First-principles data

one K atom on freestanding single-layer graphene hosting a DV(555-777) defect
functional: r²SCAN+rVV10
remark: this method missed its lab check
binding energy at the global-minimum site with respect to the free atom, positive if bound: 2.66 eV
ETS (through-sheet penetration, free atom = 0): 9.32 eV
energy relative to bulk K at its deepest site: -1.74 eV
E_f of the penetration transition state (μ_K = bulk K): 10.25 eV
most favourable site energy, adatom on the perfect sheet taken as zero: -1.21 eV
saddle-point energy for permeation through the sheet, relative to an adatom on the pristine sheet: 10.78 eV

single Pd atom on free-standing pristine h-BN monolayer
functional: r²SCAN+rVV10
remark: this method missed its lab check
binding energy at the global-minimum site with respect to the free atom, positive if bound: 1.29 eV
ETS (through-sheet penetration, free atom = 0): 5.69 eV
energy relative to bulk Pd at its deepest site: 3.15 eV
E_f of the penetration transition state (μ_Pd = bulk Pd): 10.13 eV

single Li atom on freestanding 1T-PtSe₂ monolayer with one Se vacancy in the top Se layer
functional: rev-vdW-DF2 on r²SCAN+rVV10 geometries
remark: the same calculation in r2SCAN+rVV10 missed its lab check
binding energy at the global-minimum site with respect to the free atom, positive if bound: 2.66 eV
ETS (through-sheet penetration, free atom = 0): -1.48 eV
most favourable site energy, adatom on the perfect sheet taken as zero: -0.65 eV
saddle-point energy for permeation through the sheet, relative to an adatom on the pristine sheet: 0.53 eV

single V atom on free-standing pristine h-BN monolayer
functional: rev-vdW-DF2 on r²SCAN+rVV10 geometries
remark: the same calculation in r2SCAN+rVV10 missed its lab check
binding energy at the global-minimum site with respect to the free atom, positive if bound: 0.77 eV
ETS (through-sheet penetration, free atom = 0): 3.85 eV

individual Ni atom on a free-standing 1H-WSe₂ monolayer in which O occupies one Se site of the upper Se plane
functional: rev-vdW-DF2 on r²SCAN+rVV10 geometries
remark: the same calculation in r2SCAN+rVV10 missed its lab check; a site away from the opening is lower
binding energy at the global-minimum site with respect to the free atom, positive if bound: 2.77 eV
most favourable site energy, adatom on the perfect sheet taken as zero: 0.00 eV

one W atom on free-standing graphene with a six-atom hole (one ring) whose 6 rim atoms are replaced by O
functional: r²SCAN+rVV10
remark: this method missed its lab check
binding energy at the global-minimum site with respect to the free atom, positive if bound: 0.92 eV
ETS (through-sheet penetration, free atom = 0): 0.08 eV
energy relative to bulk W at its deepest site: 7.44 eV
E_f of the penetration transition state (μ_W = bulk W): 8.44 eV
most favourable site energy, adatom on the perfect sheet taken as zero: -0.32 eV
saddle-point energy for permeation through the sheet, relative to an adatom on the pristine sheet: 0.67 eV

single Co atom on a freestanding 1L graphene sheet with no defects
functional: RPBE on r²SCAN+rVV10 geometries
remark: the same calculation in r2SCAN+rVV10 missed its lab check
binding energy at the global-minimum site with respect to the free atom, positive if bound: 0.14 eV
ETS (through-sheet penetration, free atom = 0): 6.80 eV

one W atom on free-standing monolayer 1T-PtS2 with two S vacancies, one in each face and as close as they can be
functional: r²SCAN+rVV10
remark: this method missed its lab check; the empty opening is metastable; a lower state that displaces an atom of the sheet isn't counted
binding energy at the global-minimum site with respect to the free atom, positive if bound: 6.47 eV
energy relative to bulk W at its deepest site: 1.89 eV

Ag adatom on freestanding pristine 1H-WSe₂ monolayer, biaxially stretched by 6%
functional: rev-vdW-DF2 on r²SCAN+rVV10 geometries
remark: the same calculation in r2SCAN+rVV10 missed its lab check; may not be converged
binding energy at the global-minimum site with respect to the free atom, positive if bound: 0.47 eV
ETS (through-sheet penetration, free atom = 0): 1.30 eV

single Au atom on freestanding 1T-PtSe₂ monolayer with two Se vacancies at nearest sites on opposite faces
functional: RPBE on r²SCAN+rVV10 geometries
remark: the same calculation in r2SCAN+rVV10 missed its lab check
binding energy at the global-minimum site with respect to the free atom, positive if bound: 2.51 eV
ETS (through-sheet penetration, free atom = 0): -0.55 eV
most favourable site energy, adatom on the perfect sheet taken as zero: -1.80 eV
saddle-point energy for permeation through the sheet, relative to an adatom on the pristine sheet: 0.15 eV

one Ir atom on a free-standing 1H-WS₂ monolayer with an S tetravacancy, two adjacent sites vacant in both the top and bottom faces
functional: rev-vdW-DF2 on r²SCAN+rVV10 geometries
remark: the same calculation in r2SCAN+rVV10 missed its lab check
binding energy at the global-minimum site with respect to the free atom, positive if bound: 5.93 eV
ETS (through-sheet penetration, free atom = 0): -4.67 eV
most favourable site energy, adatom on the perfect sheet taken as zero: -2.85 eV
saddle-point energy for permeation through the sheet, relative to an adatom on the pristine sheet: -1.58 eV

single Co atom on free-standing pristine h-BN monolayer
functional: RPBE on r²SCAN+rVV10 geometries
remark: the same calculation in r2SCAN+rVV10 missed its lab check
binding energy at the global-minimum site with respect to the free atom, positive if bound: 0.00 eV
ETS (through-sheet penetration, free atom = 0): 4.53 eV

copper (#225), substitutional-interstitial Cl-O pair (Cl on the Cu site), 108-site supercell, pair separation 3.53 Å, 1 common host neighbor, O coordinated by 6 Cu
functional: r2SCAN
remark: not checked against measurements
pair binding energy (positive when binding is favorable): 0.063 eV

copper dialuminide (#140), F-O interstitial pair, solutes separated by 4.47 Å in a θ-phase supercell of 96 sites, no host atom adjacent to both, 2 Al next to F and 4 Al next to O
functional: r2SCAN
remark: not checked against measurements
pair binding energy (positive when binding is favorable): 0.010 eV

Pt adatom on free-standing DV-graphene with 4 rim C atoms exchanged for O
functional: RPBE on r²SCAN+rVV10 geometries
remark: the same calculation in r2SCAN+rVV10 missed its lab check
binding energy at the global-minimum site with respect to the free atom, positive if bound: 2.06 eV
ETS (through-sheet penetration, free atom = 0): 0.28 eV
most favourable site energy, adatom on the perfect sheet taken as zero: -0.97 eV
saddle-point energy for permeation through the sheet, relative to an adatom on the pristine sheet: 1.37 eV

single Ga atom on a freestanding 1L graphene sheet with no defects
functional: rev-vdW-DF2 on r²SCAN+rVV10 geometries
remark: the same calculation in r2SCAN+rVV10 missed its lab check; may not be converged
binding energy at the global-minimum site with respect to the free atom, positive if bound: 1.02 eV
ETS (through-sheet penetration, free atom = 0): 8.76 eV

single Bi adatom on freestanding graphene with a trivacancy (V3)
functional: r²SCAN+rVV10
remark: this method missed its lab check
binding energy at the global-minimum site with respect to the free atom, positive if bound: 4.24 eV
ETS (through-sheet penetration, free atom = 0): -1.62 eV
energy relative to bulk Bi at its deepest site: -1.69 eV
E_f of the penetration transition state (μ_Bi = bulk Bi): 0.93 eV
most favourable site energy, adatom on the perfect sheet taken as zero: -4.06 eV
saddle-point energy for permeation through the sheet, relative to an adatom on the pristine sheet: -1.44 eV

Au on free-standing pristine graphene under +4% biaxial strain (tensile)
functional: rev-vdW-DF2 on r²SCAN+rVV10 geometries
remark: the same calculation in r2SCAN+rVV10 missed its lab check
binding energy at the global-minimum site with respect to the free atom, positive if bound: 0.45 eV
ETS (through-sheet penetration, free atom = 0): 8.63 eV

single Na atom on unsupported monolayer hexagonal BN with a six-atom ring hole passivated by 6 H, one per rim atom
functional: rev-vdW-DF2 on r²SCAN+rVV10 geometries
remark: the same calculation in r2SCAN+rVV10 missed its lab check
binding energy at the global-minimum site with respect to the free atom, positive if bound: 0.16 eV
ETS (through-sheet penetration, free atom = 0): 1.01 eV
most favourable site energy, adatom on the perfect sheet taken as zero: -0.01 eV
saddle-point energy for permeation through the sheet, relative to an adatom on the pristine sheet: 1.16 eV

lone calcium atom on a free-standing one-layer h-BN membrane with a 21.8° pentagon/heptagon tilt grain boundary of the B-B bonded type
functional: rev-vdW-DF2 on r²SCAN+rVV10 geometries
remark: the same calculation in r2SCAN+rVV10 missed its lab check
binding energy at the global-minimum site with respect to the free atom, positive if bound: 0.50 eV
ETS (through-sheet penetration, free atom = 0): 4.56 eV
most favourable site energy, adatom on the perfect sheet taken as zero: -0.30 eV
saddle-point energy for permeation through the sheet, relative to an adatom on the pristine sheet: 4.77 eV

single Ti atom on suspended single-layer InSe with one V_Se in the top face
functional: RPBE on r²SCAN+rVV10 geometries
remark: the same calculation in r2SCAN+rVV10 missed its lab check; a lower state that displaces an atom of the sheet isn't counted
binding energy at the global-minimum site with respect to the free atom, positive if bound: 4.04 eV
most favourable site energy, adatom on the perfect sheet taken as zero: -2.55 eV

one scandium atom on a free-standing graphene sheet with a single carbon vacancy
functional: HSE06+rVV10 on r²SCAN+rVV10 geometries
remark: the same calculation in r2SCAN+rVV10 missed its lab check
binding energy at the global-minimum site with respect to the free atom, positive if bound: 6.42 eV
ETS (through-sheet penetration, free atom = 0): -1.99 eV
most favourable site energy, adatom on the perfect sheet taken as zero: -5.22 eV
saddle-point energy for permeation through the sheet, relative to an adatom on the pristine sheet: -0.79 eV

Re adatom on free-standing graphene with a 21.8° tilt grain boundary of pentagon-heptagon pairs
functional: HSE06+rVV10 on r²SCAN+rVV10 geometries
remark: the same calculation in r2SCAN+rVV10 missed its lab check; a second code binds it more weakly
binding energy at the global-minimum site with respect to the free atom, positive if bound: 0.53 eV
ETS (through-sheet penetration, free atom = 0): 2.98 eV

single Zn atom on freestanding 1H-WSe₂ monolayer with two adjacent Se vacancies in the top Se layer
functional: HSE06+rVV10 on r²SCAN+rVV10 geometries
remark: the same calculation in r2SCAN+rVV10 missed its lab check
binding energy at the global-minimum site with respect to the free atom, positive if bound: 1.13 eV
ETS (through-sheet penetration, free atom = 0): 2.13 eV
most favourable site energy, adatom on the perfect sheet taken as zero: -0.91 eV
saddle-point energy for permeation through the sheet, relative to an adatom on the pristine sheet: 2.34 eV

one Ir atom on free-standing graphene with a single C vacancy, at 6% biaxial tension
functional: r²SCAN+rVV10
remark: this method missed its lab check
binding energy at the global-minimum site with respect to the free atom, positive if bound: 10.51 eV
ETS (through-sheet penetration, free atom = 0): -9.43 eV
energy relative to bulk Ir at its deepest site: -2.93 eV
E_f of the penetration transition state (μ_Ir = bulk Ir): -1.84 eV
most favourable site energy, adatom on the perfect sheet taken as zero: -8.73 eV
saddle-point energy for permeation through the sheet, relative to an adatom on the pristine sheet: -7.65 eV

single Mg atom on freestanding 1T-PtSe₂ monolayer with one Se vacancy in the top Se layer
functional: HSE06+rVV10 on r²SCAN+rVV10 geometries
remark: the same calculation in r2SCAN+rVV10 missed its lab check
binding energy at the global-minimum site with respect to the free atom, positive if bound: 2.81 eV
ETS (through-sheet penetration, free atom = 0): -1.10 eV
most favourable site energy, adatom on the perfect sheet taken as zero: -2.00 eV
saddle-point energy for permeation through the sheet, relative to an adatom on the pristine sheet: -0.29 eV

single Sn atom adsorbed on a free-standing 1H-MoS₂ monolayer containing one substitutional Nb at one Mo site
functional: rev-vdW-DF2 on r²SCAN+rVV10 geometries
remark: the same calculation in r2SCAN+rVV10 missed its lab check
binding energy at the global-minimum site with respect to the free atom, positive if bound: 2.67 eV
ETS (through-sheet penetration, free atom = 0): 4.08 eV
most favourable site energy, adatom on the perfect sheet taken as zero: -1.46 eV
saddle-point energy for permeation through the sheet, relative to an adatom on the pristine sheet: 5.29 eV

one Cs atom on defect-free freestanding single-layer 1H-NbS₂
functional: r²SCAN+rVV10 on rev-vdW-DF2 geometries
remark: this method missed its lab check; noisy, as this method makes the sheet falsely magnetic
binding energy at the global-minimum site with respect to the free atom, positive if bound: 3.87 eV
ETS (through-sheet penetration, free atom = 0): 10.91 eV

individual Ru atom on a free-standing 1H-MoSe₂ monolayer in which O occupies one Se site of the upper Se plane
functional: rev-vdW-DF2 on r²SCAN+rVV10 geometries
remark: the same calculation in r2SCAN+rVV10 missed its lab check
binding energy at the global-minimum site with respect to the free atom, positive if bound: 3.38 eV
ETS (through-sheet penetration, free atom = 0): -1.98 eV
most favourable site energy, adatom on the perfect sheet taken as zero: -0.58 eV
saddle-point energy for permeation through the sheet, relative to an adatom on the pristine sheet: 0.82 eV

one Rh atom on defect-free freestanding single-layer 1H-WS₂
functional: RPBE on r²SCAN+rVV10 geometries
remark: the same calculation in r2SCAN+rVV10 missed its lab check
binding energy at the global-minimum site with respect to the free atom, positive if bound: 2.05 eV
ETS (through-sheet penetration, free atom = 0): 3.08 eV

one Pt atom on a free-standing 1H-MoSe₂ monolayer with an Se tetravacancy, two adjacent sites vacant in both the top and bottom faces
functional: HSE06+rVV10 on r²SCAN+rVV10 geometries
remark: the same calculation in r2SCAN+rVV10 missed its lab check
binding energy at the global-minimum site with respect to the free atom, positive if bound: 5.45 eV
ETS (through-sheet penetration, free atom = 0): -5.18 eV
most favourable site energy, adatom on the perfect sheet taken as zero: -2.62 eV
saddle-point energy for permeation through the sheet, relative to an adatom on the pristine sheet: -2.35 eV

Fe single atom on defective free-standing 1H-MoS₂ monolayer with a four-atom vacancy (1 Mo + 3 neighbouring S) cut from the upper side
functional: HSE06+rVV10 on r²SCAN+rVV10 geometries
remark: the same calculation in r2SCAN+rVV10 missed its lab check
binding energy at the global-minimum site with respect to the free atom, positive if bound: 4.55 eV
most favourable site energy, adatom on the perfect sheet taken as zero: -3.51 eV